Calculated properties

formula  system  functional  remark  result
gaseous BCpCl2  name: dichloro(cyclopentadienyl)borane  G0W0@ωB97X-D3(BJ)//ωB97X-D3(BJ)  -  ionisation energy of occupied level 7, counted from the highest, degenerate levels grouped 13.7 eV; ionisation energy of occupied level 8, counted from the highest, degenerate levels grouped 14.2 eV; ionisation energy of occupied level 9, counted from the highest, degenerate levels grouped 14.5 eV; ionisation energy of occupied level 10, counted from the highest, degenerate levels grouped 15.2 eV; ionisation energy of occupied level 11, counted from the highest, degenerate levels grouped 16.9 eV; ionisation energy of occupied level 12, counted from the highest, degenerate levels grouped 17.6 eV
gaseous Cu(O2CH)  name: (formato)copper  G0W0@ωB97X-D3(BJ)//ωB97X-D3(BJ)  not checked against measurements  ionisation energy of occupied level 7, counted from the highest, degenerate levels grouped 11.7 eV; ionisation energy of occupied level 8, counted from the highest, degenerate levels grouped 14.7 eV; ionisation energy of occupied level 9, counted from the highest, degenerate levels grouped 15.5 eV; ionisation energy of occupied level 10, counted from the highest, degenerate levels grouped 16.3 eV; ionisation energy of occupied level 11, counted from the highest, degenerate levels grouped 19.6 eV; ionisation energy of occupied level 12, counted from the highest, degenerate levels grouped 29.8 eV
gaseous MoF2Cl4  name: tetrachlorodifluoromolybdenum  G0W0@ωB97X-D3(BJ)//ωB97X-D3(BJ)  not checked against measurements  ionisation energy of occupied level 7, counted from the highest, degenerate levels grouped 15.1 eV; ionisation energy of occupied level 8, counted from the highest, degenerate levels grouped 15.6 eV; ionisation energy of occupied level 9, counted from the highest, degenerate levels grouped 15.7 eV; ionisation energy of occupied level 10, counted from the highest, degenerate levels grouped 15.7 eV; ionisation energy of occupied level 11, counted from the highest, degenerate levels grouped 16.9 eV; ionisation energy of occupied level 12, counted from the highest, degenerate levels grouped 18.3 eV
gaseous Cu(dmap)2  name: bis(1-dimethylamino-2-propoxo)copper  G0W0@ωB97X-D3(BJ)//ωB97X-D3(BJ)  not checked against measurements  ionisation energy of occupied level 7, counted from the highest, degenerate levels grouped 9.7 eV; ionisation energy of occupied level 8, counted from the highest, degenerate levels grouped 9.7 eV; ionisation energy of occupied level 9, counted from the highest, degenerate levels grouped 10.0 eV; ionisation energy of occupied level 10, counted from the highest, degenerate levels grouped 10.1 eV; ionisation energy of occupied level 11, counted from the highest, degenerate levels grouped 10.5 eV; ionisation energy of occupied level 12, counted from the highest, degenerate levels grouped 10.8 eV
gaseous SiFBrI  name: bromofluoroiodosilyl radical  G0W0@ωB97X-D3(BJ)//ωB97X-D3(BJ)  not checked against measurements  ionisation energy of occupied level 7, counted from the highest, degenerate levels grouped 12.8 eV; ionisation energy of occupied level 8, counted from the highest, degenerate levels grouped 14.9 eV; ionisation energy of occupied level 9, counted from the highest, degenerate levels grouped 15.4 eV; ionisation energy of occupied level 10, counted from the highest, degenerate levels grouped 16.4 eV; ionisation energy of occupied level 11, counted from the highest, degenerate levels grouped 18.8 eV; ionisation energy of occupied level 12, counted from the highest, degenerate levels grouped 21.9 eV
gaseous Hf(GeH3)Cl3  name: trichloro(germyl)hafnium  G0W0@ωB97X-D3(BJ)//ωB97X-D3(BJ)  not checked against measurements  ionisation energy of occupied level 7, counted from the highest, degenerate levels grouped 14.2 eV; ionisation energy of occupied level 8, counted from the highest, degenerate levels grouped 18.0 eV; ionisation energy of occupied level 9, counted from the highest, degenerate levels grouped 25.1 eV
gaseous SnMeF2  name: difluoro(methyl)tin  G0W0@ωB97X-D3(BJ)//ωB97X-D3(BJ)  not checked against measurements  ionisation energy of occupied level 7, counted from the highest, degenerate levels grouped 14.8 eV; ionisation energy of occupied level 8, counted from the highest, degenerate levels grouped 15.4 eV; ionisation energy of occupied level 9, counted from the highest, degenerate levels grouped 15.5 eV; ionisation energy of occupied level 10, counted from the highest, degenerate levels grouped 16.8 eV; ionisation energy of occupied level 11, counted from the highest, degenerate levels grouped 17.2 eV; ionisation energy of occupied level 12, counted from the highest, degenerate levels grouped 23.4 eV
gaseous OsO2F  name: fluorodioxoosmium  G0W0@ωB97X-D3(BJ)//ωB97X-D3(BJ)  not checked against measurements  ionisation energy of occupied level 7, counted from the highest, degenerate levels grouped 14.5 eV; ionisation energy of occupied level 8, counted from the highest, degenerate levels grouped 15.2 eV; ionisation energy of occupied level 9, counted from the highest, degenerate levels grouped 15.5 eV; ionisation energy of occupied level 10, counted from the highest, degenerate levels grouped 15.9 eV; ionisation energy of occupied level 11, counted from the highest, degenerate levels grouped 15.9 eV; ionisation energy of occupied level 12, counted from the highest, degenerate levels grouped 16.5 eV
gaseous Cr(CO)4(PMe3)  name: tetracarbonyl(trimethylphosphine)chromium  G0W0@ωB97X-D3(BJ)//ωB97X-D3(BJ)  not checked against measurements  ionisation energy of occupied level 7, counted from the highest, degenerate levels grouped 13.6 eV; ionisation energy of occupied level 8, counted from the highest, degenerate levels grouped 14.2 eV; ionisation energy of occupied level 9, counted from the highest, degenerate levels grouped 14.5 eV; ionisation energy of occupied level 10, counted from the highest, degenerate levels grouped 14.5 eV; ionisation energy of occupied level 11, counted from the highest, degenerate levels grouped 14.6 eV; ionisation energy of occupied level 12, counted from the highest, degenerate levels grouped 14.9 eV
gaseous IrCl2Br  name: bromodichloroiridium  G0W0@ωB97X-D3(BJ)//ωB97X-D3(BJ)  not checked against measurements  ionisation energy of occupied level 7, counted from the highest, degenerate levels grouped 11.5 eV; ionisation energy of occupied level 8, counted from the highest, degenerate levels grouped 12.1 eV; ionisation energy of occupied level 9, counted from the highest, degenerate levels grouped 12.3 eV; ionisation energy of occupied level 10, counted from the highest, degenerate levels grouped 12.6 eV; ionisation energy of occupied level 11, counted from the highest, degenerate levels grouped 12.7 eV; ionisation energy of occupied level 12, counted from the highest, degenerate levels grouped 12.9 eV
gaseous IrCl(CO)  name: carbonylchloroiridium  G0W0@ωB97X-D3(BJ)//ωB97X-D3(BJ)  not checked against measurements  ionisation energy of occupied level 7, counted from the highest, degenerate levels grouped 12.0 eV; ionisation energy of occupied level 8, counted from the highest, degenerate levels grouped 12.1 eV; ionisation energy of occupied level 9, counted from the highest, degenerate levels grouped 12.2 eV; ionisation energy of occupied level 10, counted from the highest, degenerate levels grouped 12.4 eV; ionisation energy of occupied level 11, counted from the highest, degenerate levels grouped 16.6 eV; ionisation energy of occupied level 12, counted from the highest, degenerate levels grouped 17.2 eV
gaseous CH2FCF3  name: 1,1,1,2-tetrafluoroethane  G0W0@ωB97X-D3(BJ)//ωB97X-D3(BJ)  -  ionisation energy of occupied level 7, counted from the highest, degenerate levels grouped 18.3 eV; ionisation energy of occupied level 8, counted from the highest, degenerate levels grouped 18.3 eV
gaseous Cr(CO)4(OH2)  name: aquatetracarbonylchromium  G0W0@ωB97X-D3(BJ)//ωB97X-D3(BJ)  not checked against measurements  ionisation energy of occupied level 7, counted from the highest, degenerate levels grouped 14.9 eV; ionisation energy of occupied level 8, counted from the highest, degenerate levels grouped 15.4 eV; ionisation energy of occupied level 9, counted from the highest, degenerate levels grouped 15.6 eV; ionisation energy of occupied level 10, counted from the highest, degenerate levels grouped 15.8 eV; ionisation energy of occupied level 11, counted from the highest, degenerate levels grouped 17.6 eV; ionisation energy of occupied level 12, counted from the highest, degenerate levels grouped 17.8 eV
gaseous Zr(NH2)2(NMe2)2  name: diamidobis(dimethylamido)zirconium  G0W0@ωB97X-D3(BJ)//ωB97X-D3(BJ)  not checked against measurements  ionisation energy of occupied level 7, counted from the highest, degenerate levels grouped 12.9 eV; ionisation energy of occupied level 8, counted from the highest, degenerate levels grouped 13.7 eV; ionisation energy of occupied level 9, counted from the highest, degenerate levels grouped 14.9 eV; ionisation energy of occupied level 10, counted from the highest, degenerate levels grouped 15.3 eV; ionisation energy of occupied level 11, counted from the highest, degenerate levels grouped 15.4 eV; ionisation energy of occupied level 12, counted from the highest, degenerate levels grouped 15.6 eV
gaseous CH2=C=O  name: ketene  G0W0@ωB97X-D3(BJ)//ωB97X-D3(BJ)  not checked against measurements  ionisation energy of occupied level 7, counted from the highest, degenerate levels grouped 25.1 eV; ionisation energy of occupied level 8, counted from the highest, degenerate levels grouped 34.6 eV
gaseous Ni(EtCp)  name: (ethylcyclopentadienyl)nickel  G0W0@ωB97X-D3(BJ)//ωB97X-D3(BJ)  not checked against measurements  ionisation energy of occupied level 7, counted from the highest, degenerate levels grouped 8.4 eV; ionisation energy of occupied level 8, counted from the highest, degenerate levels grouped 8.6 eV; ionisation energy of occupied level 9, counted from the highest, degenerate levels grouped 8.8 eV; ionisation energy of occupied level 10, counted from the highest, degenerate levels grouped 9.1 eV; ionisation energy of occupied level 11, counted from the highest, degenerate levels grouped 9.3 eV; ionisation energy of occupied level 12, counted from the highest, degenerate levels grouped 9.5 eV
gaseous GaMe(OEt)  name: ethoxo(methyl)gallium  G0W0@ωB97X-D3(BJ)//ωB97X-D3(BJ)  not checked against measurements  ionisation energy of occupied level 7, counted from the highest, degenerate levels grouped 13.5 eV; ionisation energy of occupied level 8, counted from the highest, degenerate levels grouped 14.1 eV; ionisation energy of occupied level 9, counted from the highest, degenerate levels grouped 14.3 eV; ionisation energy of occupied level 10, counted from the highest, degenerate levels grouped 15.5 eV; ionisation energy of occupied level 11, counted from the highest, degenerate levels grouped 16.1 eV; ionisation energy of occupied level 12, counted from the highest, degenerate levels grouped 20.0 eV
gaseous MnO3Cl  name: chlorotrioxomanganese  G0W0@ωB97X-D3(BJ)//ωB97X-D3(BJ)  not checked against measurements  ionisation energy of occupied level 7, counted from the highest, degenerate levels grouped 16.9 eV; ionisation energy of occupied level 8, counted from the highest, degenerate levels grouped 25.7 eV; ionisation energy of occupied level 9, counted from the highest, degenerate levels grouped 30.1 eV; ionisation energy of occupied level 10, counted from the highest, degenerate levels grouped 30.7 eV
gaseous Ni(O2CH)  name: (formato)nickel  G0W0@ωB97X-D3(BJ)//ωB97X-D3(BJ)  not checked against measurements  ionisation energy of occupied level 7, counted from the highest, degenerate levels grouped 10.2 eV; ionisation energy of occupied level 8, counted from the highest, degenerate levels grouped 11.1 eV; ionisation energy of occupied level 9, counted from the highest, degenerate levels grouped 11.2 eV; ionisation energy of occupied level 10, counted from the highest, degenerate levels grouped 11.7 eV; ionisation energy of occupied level 11, counted from the highest, degenerate levels grouped 11.9 eV; ionisation energy of occupied level 12, counted from the highest, degenerate levels grouped 12.1 eV
gaseous GeH3(vinyl)  name: vinylgermane  G0W0@ωB97X-D3(BJ)//ωB97X-D3(BJ)  -  ionisation energy of occupied level 7, counted from the highest, degenerate levels grouped 19.6 eV